## amorphous InGaZnO4 of low density (5.24 g/cm³), O atom (bonded to 2 In and 1 Ga; to 3 In and 1 Ga without the defect; 3.12 Å from the defect) at an O vacancy holding one H (charge +1; as H on metal; the missing O was bonded to 1 In, 2 Ga and 1 Zn; nearest metals Ga at 2.0 Å, Ga at 2.0 Å, Zn at 2.1 Å, In at 2.4 Å and Zn at 3.7 Å)
LAK on r2SCAN geometries results
remark: such values missed their lab check; a learned potential made the glass; the structure isn't a minimum in HSE06
oxygen-17 quadrupolar coupling C_Q: 3.53 MHz